First-principles data

- Ba4Ta2O9(10-12) grown on AgCu2PS4(110): r²SCAN+rVV10 with HSE06 band edges valence band discontinuity ΔEv (positive if higher in the film) -0.755 eV, conduction band discontinuity ΔEc (positive if higher in the film) 2.35 eV
- Gd2O3(110) grown on Cs2TeCl6(110): r²SCAN+rVV10 with HSE06 band edges (remark: 4f levels left out) valence band discontinuity ΔEv (positive if higher in the film) 0.353 eV, conduction band discontinuity ΔEc (positive if higher in the film) 2.56 eV
- R-3m TlBiS2(0001) on R-3m NaInSe2(01-12): r²SCAN+rVV10 with HSE06 band edges valence band discontinuity ΔEv (positive if higher in the film) 1.00 eV, conduction band discontinuity ΔEc (positive if higher in the film) -0.383 eV
- La2TiO5(001) grown on Sr3As4(010): r²SCAN+rVV10 with HSE06 band edges valence band discontinuity ΔEv (positive if higher in the film) -3.35 eV, conduction band discontinuity ΔEc (positive if higher in the film) 0.616 eV
- Pna21 BiInO3(110) on P4/nmm CaHBr(001): r²SCAN+rVV10 with HSE06 band edges valence band discontinuity ΔEv (positive if higher in the film) 1.34 eV, conduction band discontinuity ΔEc (positive if higher in the film) 0.0201 eV
- Ar(100) grown on SrSiO3(11-1): r²SCAN+rVV10 with HSE06 band edges valence band discontinuity ΔEv (positive if higher in the film) -3.11 eV, conduction band discontinuity ΔEc (positive if higher in the film) 0.844 eV
- HfS2(0001) grown on MgF2(100): r²SCAN+rVV10 with HSE06 band edges valence band discontinuity ΔEv (positive if higher in the film) 4.58 eV, conduction band discontinuity ΔEc (positive if higher in the film) -3.21 eV
- hexagonal CdS(10-10) grown on PbS(100), fit 3: r²SCAN+rVV10 with HSE06 band edges valence band discontinuity ΔEv (positive if higher in the film) -1.45 eV, conduction band discontinuity ΔEc (positive if higher in the film) 0.301 eV
- Sc2Si2O7(110) grown on Si(111): r²SCAN+rVV10 with HSE06 band edges valence band discontinuity ΔEv (positive if higher in the film) -3.93 eV, conduction band discontinuity ΔEc (positive if higher in the film) 1.34 eV
- PtS(101) grown on Rb2PaF7(001), fit 2: r²SCAN+rVV10 with HSE06 band edges valence band discontinuity ΔEv (positive if higher in the film) 5.40 eV, conduction band discontinuity ΔEc (positive if higher in the film) 1.04 eV
- PbSb2O6(10-11) grown on trigonal SiO2(10-10): r²SCAN+rVV10 with HSE06 band edges valence band discontinuity ΔEv (positive if higher in the film) 1.41 eV, conduction band discontinuity ΔEc (positive if higher in the film) -3.24 eV
- CoSb3(110) grown on RbHgF3(110): r²SCAN+rVV10 with HSE06 band edges valence band discontinuity ΔEv (positive if higher in the film) 1.78 eV, conduction band discontinuity ΔEc (positive if higher in the film) 0.351 eV
- MgCl2(0001) grown on SrBi2O4(100): r²SCAN+rVV10 with HSE06 band edges valence band discontinuity ΔEv (positive if higher in the film) -3.58 eV, conduction band discontinuity ΔEc (positive if higher in the film) -0.115 eV
- PrCuS2(110) grown on CuAlTe2(103): r²SCAN+rVV10 with HSE06 band edges (remark: 4f levels left out) valence band discontinuity ΔEv (positive if higher in the film) -0.0730 eV, conduction band discontinuity ΔEc (positive if higher in the film) -0.127 eV
- R-3m GeSb2Te4(0001) on Fd-3m Si(100), fit 4: r²SCAN+rVV10 with HSE06 band edges valence band discontinuity ΔEv (positive if higher in the film) 1.19 eV, conduction band discontinuity ΔEc (positive if higher in the film) 0.304 eV
- AgInSe2(101) grown on InSb(110): r²SCAN+rVV10 with HSE06 band edges valence band discontinuity ΔEv (positive if higher in the film) -0.704 eV, conduction band discontinuity ΔEc (positive if higher in the film) 0.0896 eV
- BP(110) grown on La2SiO5(010): r²SCAN+rVV10 with HSE06 band edges valence band discontinuity ΔEv (positive if higher in the film) 2.03 eV, conduction band discontinuity ΔEc (positive if higher in the film) -2.26 eV
- Ba3P14(010) grown on Ca4As2O(001): r²SCAN+rVV10 with HSE06 band edges valence band discontinuity ΔEv (positive if higher in the film) -0.914 eV, conduction band discontinuity ΔEc (positive if higher in the film) -0.338 eV
- BeTe(100) grown on ZnTe(110): r²SCAN+rVV10 with HSE06 band edges valence band discontinuity ΔEv (positive if higher in the film) 0.531 eV, conduction band discontinuity ΔEc (positive if higher in the film) 0.881 eV
- P42/mnm TiO2(110) on Pnnm PtO2(010): r²SCAN+rVV10 with HSE06 band edges valence band discontinuity ΔEv (positive if higher in the film) -0.694 eV, conduction band discontinuity ΔEc (positive if higher in the film) 0.567 eV
- ZnTe(110) grown on cubic GeTe(110): r²SCAN+rVV10 with HSE06 band edges valence band discontinuity ΔEv (positive if higher in the film) -0.629 eV, conduction band discontinuity ΔEc (positive if higher in the film) 1.12 eV
- MgB7(010) grown on BaSnO3(110): r²SCAN+rVV10 with HSE06 band edges valence band discontinuity ΔEv (positive if higher in the film) 2.50 eV, conduction band discontinuity ΔEc (positive if higher in the film) 2.07 eV
- Fm-3m MgSe(100) on P4mm BaTiO3(100), fit 3: r²SCAN+rVV10 with HSE06 band edges valence band discontinuity ΔEv (positive if higher in the film) 2.32 eV, conduction band discontinuity ΔEc (positive if higher in the film) 1.57 eV
- P4/nmm SrTiN2(001) on F-43m ZnSe(100), fit 2: r²SCAN+rVV10 with HSE06 band edges valence band discontinuity ΔEv (positive if higher in the film) 0.247 eV, conduction band discontinuity ΔEc (positive if higher in the film) -0.178 eV
- Fm-3m CaO(100) on P-3m1 CaMg2N2(10-11): r²SCAN+rVV10 with HSE06 band edges valence band discontinuity ΔEv (positive if higher in the film) -1.91 eV, conduction band discontinuity ΔEc (positive if higher in the film) 0.0935 eV
- hexagonal CdSe(0001)A grown on hexagonal MoS2(0001), fit 2: r²SCAN+rVV10 with HSE06 band edges valence band discontinuity ΔEv (positive if higher in the film) 0.361 eV, conduction band discontinuity ΔEc (positive if higher in the film) 0.373 eV
- ZrSiO4(100) grown on Ag2GeS3(010): r²SCAN+rVV10 with HSE06 band edges valence band discontinuity ΔEv (positive if higher in the film) -3.38 eV, conduction band discontinuity ΔEc (positive if higher in the film) 1.49 eV
- P63/mmc MnTe(0001) on Cmce P(010): r²SCAN+rVV10 with HSE06 band edges valence band discontinuity ΔEv (positive if higher in the film) -0.676 eV, conduction band discontinuity ΔEc (positive if higher in the film) -0.00405 eV
- F-43m BeSe(110) on P63/mmc InSe(0001): r²SCAN+rVV10 with HSE06 band edges valence band discontinuity ΔEv (positive if higher in the film) -0.571 eV, conduction band discontinuity ΔEc (positive if higher in the film) 1.64 eV
- R-3 CaSnO3(01-12) on Fm-3m ZrO2(111): r²SCAN+rVV10 with HSE06 band edges valence band discontinuity ΔEv (positive if higher in the film) -0.552 eV, conduction band discontinuity ΔEc (positive if higher in the film) -0.744 eV
- KTaO3(110) grown on SnO2(100): r²SCAN+rVV10 with HSE06 band edges valence band discontinuity ΔEv (positive if higher in the film) 0.410 eV, conduction band discontinuity ΔEc (positive if higher in the film) 0.987 eV
- Se(10-10) grown on Ba2ZrO4(001): r²SCAN+rVV10 with HSE06 band edges valence band discontinuity ΔEv (positive if higher in the film) 1.32 eV, conduction band discontinuity ΔEc (positive if higher in the film) -1.72 eV